{"compound": "the reaction RuCl4* + Si* → RuCl3* + SiCl* on Ru(0001) precovered with 11.8 Si per nm²", "system": "1.02 nm² cell", "method": "harmonic transition-state theory on optB88-vdW//rev-vdW-DF2", "remark": "the same calculation in rev-vdW-DF2 missed its lab check on clean surfaces' barriers; it may split as it lands; the layer has a lower arrangement that the search missed; the barrier may be too high, as the path starts above the reactants' lowest state; the surface itself rearranges; a lower path, on which other bonds change too, may exist; only an estimate, as no saddle converged; may be too fast, as any rise to the separated fragments isn't counted", "200 °C forward rate constant per site at unit coverages, log10(k/s⁻¹)": -2.4, "300 °C forward rate constant per site at unit coverages, log10(k/s⁻¹)": 0.4, "400 °C forward rate constant per site at unit coverages, log10(k/s⁻¹)": 2.4}
{"compound": "RhCl(CO)2* dissociation to Rh(CO)2* + Cl* on Cl/Rh(211) with an initial coverage of 5.6 Cl atoms/nm²", "system": "slab area 1.07 × 10⁻¹⁴ cm² per cell", "method": "harmonic transition-state theory on rev-vdW-DF2", "remark": "this method missed its lab check on clean surfaces' barriers; the layer rearranges into a higher form than its reference, and a lower one may exist; no saddle, and the path may rise further; may be too fast, as any rise to the separated fragments isn't counted", "log₁₀ of the forward rate constant kf (s⁻¹) at 200 °C": 9.5, "log₁₀ of the forward rate constant kf (s⁻¹) at 300 °C": 10.0, "log₁₀ of the forward rate constant kf (s⁻¹) at 400 °C": 10.4}
{"compound": "reaction AlH3(N(CH3)3)* → AlH2(N(CH3)3)* + H* on Ir(111) precovered with 2.5 Me-amd per nm²", "system": "1.61 nm² cell, Me-amd: N,N'-dimethylacetamidinate", "method": "harmonic transition-state theory on rev-vdW-DF2", "remark": "this method missed its lab check on clean surfaces' barriers; it may split as it lands; may be too fast, as any rise to the separated fragments isn't counted", "log₁₀ of the forward rate constant kf (s⁻¹) at 200 °C": 10.6, "log₁₀ of the forward rate constant kf (s⁻¹) at 300 °C": 11.1, "log₁₀ of the forward rate constant kf (s⁻¹) at 400 °C": 11.5}
{"compound": "the reaction MoO2I2* → MoOI2* + O* on Mo(321) precovered with 12.6 NH per nm²", "system": "1.11 nm² cell", "method": "harmonic transition-state theory on RPBE//rev-vdW-DF2", "remark": "it may split as it lands; the barrier may be too high, as the path starts above the reactants' lowest state; the layer rearranges into a higher form than its reference, and a lower one may exist; may be too fast, as any rise to the separated fragments isn't counted", "log₁₀ of the forward rate constant kf (s⁻¹) at 200 °C": -1.8, "log₁₀ of the forward rate constant kf (s⁻¹) at 300 °C": 0.6, "log₁₀ of the forward rate constant kf (s⁻¹) at 400 °C": 2.3}